SiF4/Si(100)-p(2×2), clean surface with buckled dimers, coverage 0.85 per nm², reacted: split into SiF3 (on Si) and F (on Si), 1 Si-F bond opened; RPBE-D3//r2SCAN+rVV10 (remark: the same calculation in r2SCAN+rVV10 missed its lab check; other products may be lower); reactive adsorption energy from the gas (negative if exothermic): -1.58 eV
HCl adsorbed on Ru(0001), with a quarter layer of O in hcp hollows (2×2), coverage 0.99 per nm², reacted: split into Cl (on Ru) and H (on Ru), 1 Cl-H bond opened; rev-vdW-DF2 (remark: not checked against measurements; other products may be lower); reactive adsorption energy from the gas (negative if exothermic): -1.55 eV
BCl3 adsorbate on a bare m-HfO2(001) slab, coverage 0.95 per nm², reacted: split into BCl2 (on Hf and O) and Cl (on Hf), 1 B-Cl bond opened; rev-vdW-DF2//r2SCAN+rVV10 (remark: not checked against measurements; the surface is metastable, as it has a lower form; other products may be lower); reactive adsorption energy from the gas (negative if exothermic): -3.98 eV
SiCl4 on OCH3-functionalized α-cristobalite SiO2(101) (4.9 OCH3 per nm²), coverage 0.61 per nm², reacted: split into SiCl3 (on O) and CH3Cl (with CH3 from the surface, unbound), 1 Si-Cl bond opened; ωB97M-V//r2SCAN+rVV10 (remark: not checked against measurements; other products may be lower); reactive adsorption energy from the gas (negative if exothermic): -1.27 eV
AlMe3 adsorbed on hydroxylated α-Al2O3(1-102), with 4.1 terminal OH and 4.1 bridging OH per nm², coverage 0.82 per nm², reacted: split into AlC2H6 (on Al and O) and CH3 (on Al), 1 Al-C bond opened; r2SCAN+rVV10 (remark: not checked against measurements; counts from the monomer, though the vapour can be largely dimers; other products may be lower); reactive adsorption energy from the gas (negative if exothermic): -2.45 eV
SiH4 on W(110) precovered with 0.5 ML O in threefold hollow sites, (2×1) cell, coverage 0.88 per nm², reacted: split into SiH3 (on W) and H (on W), 1 Si-H bond opened; vdW-DF2 (remark: not checked against measurements; other products may be lower); reactive adsorption energy from the gas (negative if exothermic): -0.39 eV
SiH2Cl2 adsorbed on germanium (100)-(2×1) with one OH and one H on every dimer, the OH groups lined up on the same side of the row, coverage 0.78 per nm², reacted: split into SiOH2Cl2 (with OH from the surface, unbound) and H (on Ge), 1 Si-H bond opened; ωB97M-V//r2SCAN+rVV10 (remark: not checked against measurements; other products may be lower); reactive adsorption energy from the gas (negative if exothermic): -1.68 eV
O3 adsorbed on the clean β-Si3N4(0001) surface, coverage 0.67 per nm², reacted: split into O (on Si) and O2 (on N and Si), 1 O-O bond opened; r2SCAN+rVV10 (remark: not checked against measurements; the surface is metastable, as it has a lower form; other products may be lower); reactive adsorption energy from the gas (negative if exothermic): -5.44 eV
trisilylamine adsorbed on bare Co(0001), coverage 1.19 per nm², reacted: split into Si3NH8 (on Co) and H (on Co), 1 Si-H bond opened; r2SCAN+rVV10 (remark: this method missed its lab check; other products may be lower); reactive adsorption energy from the gas (negative if exothermic): -4.49 eV
SOCl2 adsorbate on a bare m-ZrO2(-111) slab, coverage 0.75 per nm², reacted: split into SOCl (on O and Zr) and Cl (on Zr), 1 S-Cl bond opened; HSE06-D3//r2SCAN+rVV10 (remark: not checked against measurements; other products may be lower); reactive adsorption energy from the gas (negative if exothermic): -3.29 eV
SiCl4 adsorbed on fluorinated wurtzite ZnO(10-10), with 11.9 F per nm², coverage 0.75 per nm², reacted: split into SiCl3 (on O) and Cl (on Zn), 1 Si-Cl bond opened; r2SCAN+rVV10 (remark: not checked against measurements; the surface is metastable, as it has a lower form; other products may be lower); reactive adsorption energy from the gas (negative if exothermic): -1.74 eV
SiCl2 on unpassivated, bare Mo(110), coverage 0.89 per nm², reacted: split into Si (on Mo) and 2 × Cl (on Mo), 2 Si-Cl bonds opened; rev-vdW-DF2 (remark: the same calculation in r2SCAN+rVV10 missed its lab check; other products may be lower); reactive adsorption energy from the gas (negative if exothermic): -5.25 eV